Simulation summary

the reaction Al(N(CH3)2)3* → Al(N(CH3)2)2* + N(CH3)2* on Al/Rh-terminated RhAl(110) precovered with 12.4 F per nm², 1.77 nm² cell
functional: harmonic transition-state theory on r2SCAN+rVV10//rev-vdW-DF2
remark: the same calculation in rev-vdW-DF2 missed its lab check on clean surfaces' barriers; the layer has a lower arrangement that the search missed; the surface itself rearranges; the layer rearranges into a lower form than its reference; may include a further rebuilding of the surface; may be too fast, as any rise to the separated fragments isn't counted
base-10 logarithm of the reaction probability per incident gas molecule at 300 °C, if not blocked by the layer: 0.0

SiHCl3 adsorbed on the clean, buckled-dimer Ge(100)-p(2×2) surface, coverage 0.78 per nm², reacted: split into SiHCl2 (on Ge) and Cl (on Ge), 1 Si-Cl bond opened
functional: HSE06-D3//r2SCAN+rVV10
remark: the same calculation in r2SCAN+rVV10 missed its lab check; other products may be lower
reaction energy for chemisorption from the gas, with reaction at the surface (negative = exothermic): -1.86 eV

an extra Cu atom in hydrogenated amorphous silicon nitride (SiN:H) with 20% H, mean over cells' lowest sites
functional: PBEsol on r2SCAN geometries
remark: not checked against measurements; the glass is a bond-switching model; the guest binds to a flaw of the glass in some cells
transition level (−/+) above Ev: 2.00 eV

cassiterite (tin(IV) oxide), Re-for-Sn substitution
functional: r²SCAN
remark: the spin is unsure
unpaired electron count at charge +3: 0.0
unpaired electron count at charge +2: 1
unpaired electron count at charge +1: 2
unpaired electron count at charge 0: 3
μ_Re in the PAW sphere at defect charge state q = +2: 0.84 μ_B
μ_Re in the PAW sphere at defect charge state q = +1: 1.65 μ_B

exit-channel complex of the gas-phase Rh(CH2CHCH2)3 + SiHCl3 → Rh(CH2CHCH2)2(SiCl3) + CH3CHCH2 silylation, spin multiplicity 1
functional: ωB97X-D3(BJ)
entropy with respect to the infinitely separated reactants (298 K, 1 bar): -181.3 J/(mol K)
Hirshfeld partial charge summed over the first reactant's atoms: 0.22 e

clean amorphous InGaZnO4 surface, N atom (bonded to 2 C and In, and to In of the surface) of intact adsorbed In(NMe2)3, 0.86 nm⁻² coverage
functional: r2SCAN ΔSCF on r2SCAN+rVV10 geometries
remark: not checked against measurements; one small patch, and a learned potential made the glass
core-level N 1s binding-energy shift (relative to N bonded to 2 C and In in gaseous In(NMe2)3): 0.90 eV
initial-state part of the N 1s shift (relative to N bonded to 2 C and In in gaseous In(NMe2)3): 2.07 eV
final-state (screening) part of the N 1s shift (relative to N bonded to 2 C and In in gaseous In(NMe2)3): -1.17 eV

bare Ru(0001) slab, reaction [C5H6O2]H* + RuCp2 → [C5H6O2]Ru(C5H5)* + CpH (RuCp2 = bis(cyclopentadienyl)ruthenium) at a full inhibitor layer of acetylacetone (enol) (bound by Hacac → C5H7O2* + ½ H2; 2.5 per nm²), less one molecule per cell,, slab cell with a surface area of 1.57 nm²
functional: r2SCAN+rVV10
remark: not checked against measurements; from a constrained structure, not a true saddle
ΔE‡ relative to the separated reactants: 0.28 eV
ΔE‡ (from the adsorbed state): 1.15 eV

C [Fd-3m], Hf on C's site, neutral, 1e20 defects/cm³
functional: PBEsol (partly with r2SCAN force constants) + T-matrix and Boltzmann transport
remark: the same calculation in r2SCAN missed its lab check; from a small supercell, whose images affect the defect strongly
average defect scattering rate of 4 THz phonons from mass contrast alone: 27 ns⁻¹
average defect scattering rate of 6 THz phonons from mass contrast alone: 1400 ns⁻¹
average defect scattering rate of 8 THz phonons from mass contrast alone: 230 ns⁻¹
average defect scattering rate of 12 THz phonons from mass contrast alone: 73 ns⁻¹
average defect scattering rate of 16 THz phonons from mass contrast alone: 55 ns⁻¹
average defect scattering rate of 24 THz phonons from mass contrast alone: 80 ns⁻¹

Rh(111) (clean surface), Ga atom (in CH3Ga; bonded to C, and to 3 Rh of the surface) of reacted GaMe3 (split into CH3Ga (on Rh) and 2 × CH3 (on Rh)), 1.01 nm⁻² coverage
functional: PBEsol ΔSCF on r2SCAN+rVV10 geometries
remark: not checked against measurements; other products may be lower
core-level Ga 2p3/2 binding-energy shift (relative to Ga bonded to 3 C in gaseous GaMe3, after adding the adsorbate-free surface's work function): -1.69 eV

4H-carborundum, Hf-for-C substitution, polytype 4H, h site, charge q = +2, relaxed off-site into a configuration resembling Hf_i–V_C
functional: PBEsol
remark: from a small supercell, whose images affect the defect strongly
on-site IFC of Hf (softest axis): 23.7 eV/Å²
on-site force constant of Hf along the intermediate principal axis: 33.7 eV/Å²
largest eigenvalue of the on-site force-constant matrix of Hf: 38.0 eV/Å²

half-Heusler MgNiSb [F-43m]
functional: PBEsol
remark: not checked against measurements
ballistic conductance per unit area across the (001) plane: 0.725 ×10¹⁵ S/m²
ballistic conductance per unit area across the (110) plane: 0.708 ×10¹⁵ S/m²
ballistic conductance per unit area across the (111) plane: 0.747 ×10¹⁵ S/m²
direction-averaged specific Sharvin conductance: 0.728 ×10¹⁵ S/m²

a regular Si-O bond near the interface of SiO2 on Si0.5Ge0.5(001) strained to Si, 0.6 Å into the Si0.5Ge0.5 from interface 1, total charge 0, reaction: Si-O + H2 → Si-H + H-O
functional: HSE06 + transition-state theory with a kT/h prefactor
remark: one path at one site in one model; not checked against measurements
log10 of the backward rate constant in s⁻¹, including ZPE correction, at 125 °C: 5.2
log10 of the backward rate constant in s⁻¹, including ZPE correction, at 400 °C: 8.6

bare Pt(111), reaction Ru(tmm)(CO)3 → C7H5O3Ru* + H* (by C-H scission; Ru(tmm)(CO)3 = tricarbonyl(trimethylenemethane)ruthenium), 1.07 nm² cell, gas at 10 Pa
functional: transition-state theory on rev-vdW-DF2//r2SCAN+rVV10
remark: this method missed its lab check on sticking probabilities; its electronic state is in doubt; the adsorbed molecule has a nearly broken bond; with estimated vibrations
Arrhenius activation energy of the surface reaction starting from the adsorbed state at 250 °C: 0.91 eV
common logarithm of the forward reaction rate coefficient (per second, from the adsorbed state) at 250 °C: 4.7

the gas-phase ion-pair formation e⁻ + SiCl3(OH) → SiCl3⁺ + OH⁻ + e⁻
functional: CCSD(T)//ωB97X-D3(BJ)
remark: not checked against measurements
thermochemical threshold at 0 K: 11.63 eV

the reaction CH4* → CH3* + H* on Al-terminated RuAl(100) precovered with 7.4 CH3 per nm², 1.07 nm² cell
functional: harmonic transition-state theory on optB88-vdW//rev-vdW-DF2
remark: the same calculation in rev-vdW-DF2 missed its lab check on clean surfaces' barriers; the layer rearranges into a higher form than its reference, and a lower one may exist
log10 k_fwd (s⁻¹) at 200 °C: -8.9
log10 k_fwd (s⁻¹) at 300 °C: -5.7
log10 k_fwd (s⁻¹) at 400 °C: -3.4
log10 kb (s⁻¹ per site, unit coverages) at 300 °C: 3.4
base-10 logarithm of the reaction probability per incident gas molecule at 300 °C, if not blocked by the layer: -16.9

Al [Fm-3m], Mn-N pair (Mn on Al's site and interstitial N), 108-site supercell, 1.93 Å apart, sharing no host neighbours, N beside 3 Al
functional: r²SCAN
local magnetic moment on Mn: 3.30 μ_B
local magnetic moment on N: 0.00 μ_B

the gas-phase reaction Ti(NMe2)3(OMe) → Ti(NMe2)3 + OMe
functional: CCSD(T)//PBE0-D3(BJ)
remark: not checked against measurements
BDE_298: 454.1 kJ/mol

bare W(110) slab, reaction MoF6 → MoF5* + F* at a full inhibitor layer of pyridine (bound by pyridine → C5H4N* + ½ H2; 4.7 per nm²), less one molecule per cell,, A = 1.48 nm², P = 10 Pa
functional: transition-state theory on rev-vdW-DF2//r2SCAN+rVV10
remark: not checked against measurements; from a constrained structure, not a true saddle; the inhibitors move aside, over an unknown barrier; the rate leaves out the wait in a deeper state, so may be far too fast; the top may be a constrained point on the way into the layer; with estimated vibrations
decadic logarithm of the reverse reaction rate constant, k in s⁻¹, at 400 °C: 3.7
log10 of the probability of reaction per gas-surface collision at 400 °C: 0.0

reactant-side complex along the gas-phase abstraction path from BCl3 + SiH3 to BCl2 + SiH3Cl, spin doublet
functional: r2SCAN-D4//ωB97X-D3(BJ)
remark: not checked against measurements
ΔH(298 K) relative to separated reactants: -31.2 kJ/mol

β-phase ZrF4(-111), reaction Zr* + F* + Hacac(g) → Zr(acac)* + HF(g) at a top Zr atom (originally bonded to 6 F), A = 1.80 nm² per surface cell
functional: ωB97M-V//r2SCAN+rVV10
remark: not checked against measurements
ligand uptake energy (negative = exothermic): -0.48 eV

gaseous Nb(SH)⁺, quartet, cation of: (sulfanyl)niobium
functional: ωB97X-D3(BJ)
niobium–sulfur distance: 2.281 Å

gas-phase dissociative electron attachment e⁻ + BMe(OMe)2 → BMe(OMe) + OCH3⁻
functional: PBE0-D3(BJ)//ωB97X-D3(BJ)
remark: not checked against measurements
thermochemical threshold at 0 K: 4.10 eV

gas-phase dissociative ionization e⁻ + MeOCH2CH2OMe → CH3OCH2CH2 + OCH3⁺ (rearranged) + 2 e⁻, parent molecule: 1,2-dimethoxyethane
functional: ωB97M-V//ωB97X-D3(BJ)
thermochemical threshold at 0 K: 10.70 eV

gaseous W(CO)2(NH3), name: amminedicarbonyltungsten
functional: PBE0-D3(BJ)//ωB97X-D3(BJ)
singlet–triplet splitting ΔEST (singlet minus triplet, no ZPE): 0.25 eV

outward N diffusion at TaSi2(10-12) (Si-terminated), 1.0 × 10¹⁴ N atoms/cm², migration from the most favorable site 2.15–4.3 Å deep to the most favorable one no deeper than 2.15 Å
functional: BEEF-vdW + harmonic transition-state theory on rescaled rev-vdW-DF2 geometries and vibrations
remark: not checked against measurements; rough, as the saddle is mainly a motion of other atoms; the saddle leads to a state with a displaced host atom
base-10 logarithm of the rate constant in s⁻¹ at 200 °C: 8.7
base-10 logarithm of the rate constant in s⁻¹ at 300 °C: 9.5
base-10 logarithm of the rate constant in s⁻¹ at 400 °C: 10.0

amorphous WO3 with 4.1 OH/nm² (model of the native oxide on W), reaction BuPO3H2 → O2P(OH)Bu* + H* (by O-H scission; BuPO3H2 = butylphosphonic acid), A = 1.46 nm², P = 10 Pa
functional: transition-state theory on optB88-vdW//r2SCAN+rVV10
remark: r2SCAN+rVV10 missed its lab check on sticking probabilities; a lower path may exist; one patch of a glass that a learned potential made; with estimated vibrations
common logarithm of the forward reaction rate coefficient (per second, from the adsorbed state) at 250 °C: 7.4

isolated Be⁰–Ge⁰ atom pair, lowest potential curve found, separated-atom asymptote set to zero
functional: scalar-relativistic PBE0
remark: not checked against measurements
pair interaction energy at an interatomic distance of 0.8 Å: 62.03 eV
pair interaction energy at an interatomic distance of 0.9 Å: 40.56 eV
pair interaction energy at an interatomic distance of 1 Å: 27.42 eV
pair interaction energy at an interatomic distance of 1.1 Å: 18.91 eV
pair interaction energy at an interatomic distance of 1.2 Å: 12.89 eV
pair interaction energy at an interatomic distance of 1.3 Å: 8.530 eV

amorphous SiO2 surface with an OH density of 4.1 nm⁻², reaction Mo(CO)6 → Mo(CO)5* + CO at a full inhibitor layer of butylphosphonic acid (bound by BuPO3H2 + OH* → PC4H10O3* + H2O; 3.4 per nm²), slab cell with a surface area of 1.45 nm²
functional: rev-vdW-DF2//r2SCAN+rVV10
remark: not checked against measurements; from a constrained structure, not a true saddle; one patch of a glass that a learned potential made; the slab has a lower form
ΔE‡ relative to the separated reactants: 1.99 eV
ΔE‡ (from the adsorbed state): 2.64 eV
inhibitor-induced shift in transition-state energy (inhibited minus uninhibited surface, each at its best site): 1.47 eV

Cu [Fm-3m], Cd on Cu's site at the top of the slip by 1/6[11-2] on (111)
functional: r²SCAN
Bader charge of Cd at the site nearest the fault plane: 0.19 e
nearest-neighbour distance of Cd at the site closest to the fault plane: 2.565 Å
cadmium Bader net charge away from the fault (bulk-like site): 0.19 e
shortest interatomic distance to Cd at a site far from the fault: 2.598 Å
V_rel (far from the fault): 8.4 Å^3

fluorinated monoclinic ZrO2(-111), with 18.0 F per nm², band of the antisymmetric Zr-F stretch of F bonded to three Zr (mixed with the Zr-F stretch of F bonded to two Zr; 3 modes per cell), 1.3 nm² cell
functional: PBEsol
remark: not checked against measurements
infrared intensity per cell for polarization perpendicular to the surface: 4.7 km/mol

bixbyite indium sesquioxide [#206], Ga-for-In substitution, S6 site of the In sublattice, no net charge, 1x10^20 defects per cm^3
functional: r2SCAN + T-matrix and Boltzmann transport
remark: this method missed its lab check
average inverse relaxation time for phonon-defect scattering at 0.5 THz: 0.0046 ns⁻¹
average inverse relaxation time for phonon-defect scattering at 1 THz: 0.076 ns⁻¹
average inverse relaxation time for phonon-defect scattering at 1.5 THz: 0.43 ns⁻¹
average inverse relaxation time for phonon-defect scattering at 2 THz: 1.6 ns⁻¹
average inverse relaxation time for phonon-defect scattering at 3 THz: 17 ns⁻¹
average inverse relaxation time for phonon-defect scattering at 4 THz: 24 ns⁻¹

the reaction iPr-dad* → CH3CH(CH3)NCHCHNC(CH3)CH3* + H* on Al/Ni-terminated NiAl(110), iPr-dad: 1,4-diisopropyl-1,4-diazabutadiene
functional: harmonic transition-state theory on rev-vdW-DF2
remark: this method missed its lab check on barriers
log10 k_fwd (s⁻¹) at 200 °C: 6.7
log10 k_fwd (s⁻¹) at 300 °C: 7.8
log10 k_fwd (s⁻¹) at 400 °C: 8.5
log10 kb (s⁻¹ per site, unit coverages) at 300 °C: 7.8
log10 γ at 300 °C, γ = reaction probability per gas-surface collision: 0.0